Compound	Space group	Case	Method	Remark	Defect formation enthalpy ΔHf [eV]
orthorhombic Rh₄Cu₂B₃	Amm2	neutral rhodium vacancy (site 2 of 4), 36-atom supercell, referenced to the pure elements	BEEF-vdW	doubtful: it includes the strain energy of another functional's geometry	2.27
triclinic Ti₃Te₅	P1̄	neutral titanium vacancy (site 3 of 4), 32-atom supercell, Te-rich conditions	PBEsol	-	0.50
tetragonal NiAu₂Zn	P4/mmm	neutral nickel antisite on the gold site, 32-atom supercell, referenced to the pure elements	r2SCAN+rVV10	-	0.33
tetragonal Na₂CrO₄	I4̄2m	neutral chromium vacancy, 28-atom supercell, referenced to the pure elements	TPSS	doubtful: it includes the strain energy of another functional's geometry	13.36
rhombohedral TaTe₂H	R3m	neutral tellurium vacancy (site 1 of 2), 28-atom supercell, referenced to the pure elements	PET-OMat-S+D3(BJ) (machine-learned potential)	-	2.25
tetragonal BaSrCu₂S₂F₂	P4mm	neutral sulfur vacancy (site 2 of 2), 32-atom supercell, referenced to the pure elements	SevenNet-l3i5 (machine-learned potential)	-	3.24
monoclinic Zn₆S₅Se	C2	neutral sulfur vacancy (site 3 of 3), 36-atom supercell, referenced to the pure elements	PBEsol	-	3.66
monoclinic MgZn₄S₃Te₂	Cm	neutral copper in an interstitial position, 30-atom supercell, referenced to the pure elements	r2SCAN+D3(BJ)-ATM	-	2.04
Y2ScInO	P4/mmm	neutral O vacancy, 30-atom cell, from the pure elements	LDA	doubtful: it includes the strain energy of another functional's geometry	7.41
triclinic Ag₂MnCl₅	P1	neutral manganese antisite on the silver site (4-fold site), 32-atom supercell, referenced to the pure elements	HSE06	doubtful: it includes the strain energy of another functional's geometry	-3.32
trigonal HfTi₂MoN₄	P3̄m1	neutral hafnium antisite on the titanium site, 32-atom supercell, referenced to the pure elements	r2SCAN+SOC	-	0.44
Sr2Ag2PBi	P3m1	neutral Ag-on-Bi antisite, 24-atom cell, from the pure elements	OFR2	doubtful: it includes the strain energy of another functional's geometry	1.70
trigonal La₂Pt₃NiIn₂	P3m1	neutral nickel antisite on the platinum site (next to 3 In, 4 La, 1 Ni and 3 Pt), 32-atom supercell, referenced to the pure elements	r2SCAN+rVV10	-	1.34
Nb2WReSe8	Pmm2	neutral Se vacancy (site 3 of 4), 24-atom cell, from the pure elements	LDA	doubtful: it includes the strain energy of another functional's geometry	3.23
triclinic Ca₉In₄N	P1̄	neutral native calcium interstitial, 28-atom supercell, referenced to the pure elements	HSE06	doubtful: it includes the strain energy of another functional's geometry	1.30
orthorhombic Al₄ZrTiO₁₀	Amm2	neutral aluminum vacancy (site 1 of 2), 48-atom supercell, referenced to the pure elements	r2SCAN	-	12.77